Simulation summary

Cu₅Sn [C2/m] / DFT (PBEsol) / density of states within about 0.2 eV of the Fermi level: 0.270 states/eV per atom
LaNi4Ga [Cmmm] / LAK / density of states within about 0.2 eV of the Fermi level: 0.457 states/eV per atom
Al₂AuNb [P4/mmm] / DFT (r2SCAN) / density of states within about 0.2 eV of the Fermi level: 0.309 states/eV per atom / mean Fermi velocity: 5.164 10⁵ m/s
Cu₂HfP₂ [P3̄m1], at 8 GPa / DFT (PBEsol) / density of states within about 0.2 eV of the Fermi level: 0.127 states/eV per atom
CaInLa₂N [P4/mmm], on the lattice of SrLa2InN / DFT (r2SCAN) / density of states within about 0.2 eV of the Fermi level: 0.365 states/eV per atom / resistivity times mean free path, ρλ (mean over directions): 47.43 10⁻¹⁶ Ω m² / resistivity times mean free path, ρλ (in the basal plane): 47.03 10⁻¹⁶ Ω m² / resistivity times mean free path, ρλ (along c): 48.24 10⁻¹⁶ Ω m²
NbSi [Cmcm] / DFT (PBEsol) / density of states within about 0.2 eV of the Fermi level: 0.556 states/eV per atom / mean Fermi velocity: 5.058 10⁵ m/s / Drude plasma energy (mean over directions): 5.418 eV / resistivity times mean free path, ρλ (mean over directions): 9.760 10⁻¹⁶ Ω m²
Rh₇Ru [Fm3̄m] / LDA (VWN) (remark: doubtful) / density of states within about 0.2 eV of the Fermi level: 1.284 states/eV per atom
In₃Pd₂ [P3̄m1], +2.4% uniaxial strain along [0001], other dimensions held / optB88-vdW / density of states within about 0.2 eV of the Fermi level: 0.335 states/eV per atom / uniaxial stress, positive in tension: 3.066 GPa